First-principles data

orthorhombic Ti$_3$LiN$_4$ (space group Cmmm, #65) / DFT (r2SCAN) / incompressibility: 243 GPa
η-Mn3N2 (space group I4/mmm) / r²SCAN+U / incompressibility: 130 GPa
rhombohedral CdCN$_2$ (space group R$\bar{3}$m, #166) / r²SCAN+rVV10 / incompressibility: 103 GPa
La2C2Cl (space group C2/c) / r²SCAN+rVV10 / incompressibility: 62 GPa
orthorhombic RuMnAs$_2$ (space group Pmn2$_1$, #31) / DFT (r2SCAN) / incompressibility: 118 GPa
cubic Al$_3$InSb$_4$ (space group P$\bar{4}$3m, #215) / DFT (r2SCAN) / incompressibility: 53 GPa
monoclinic BiCsGeS$_4$ (space group P2$_1$/c, #14) / r²SCAN+rVV10 / incompressibility: 21 GPa
orthorhombic Ag$_2$Mg$_2$Li (space group Cmcm, #63) / DFT (r2SCAN) / incompressibility: 56 GPa
monoclinic Al$_2$K$_3$As$_3$ (space group P2$_1$/m, #11) / DFT (r2SCAN) / incompressibility: 20 GPa
rhombohedral SmRbSe$_2$ (space group R$\bar{3}$m, #166) / r²SCAN+rVV10 / incompressibility: 40 GPa
Sc2In2N (space group R-3m) / r²SCAN+rVV10 / incompressibility: 94 GPa
Bi2Ge2Se5 (space group P-3m1) / r²SCAN+rVV10 / incompressibility: 40 GPa